First-principles data

* a-In-Ga-O (cation ratio In:Ga = 2:1), In atom (bonded to 5 O at 2.07 to 2.19 Å), pristine, quenched model 6: r2SCAN meta-GGA (remark: such values missed their lab check, which had only other elements; a learned potential made the glass) indium-115 quadrupolar coupling C_Q -203 MHz, asymmetry parameter of the nuclear quadrupole interaction 0.58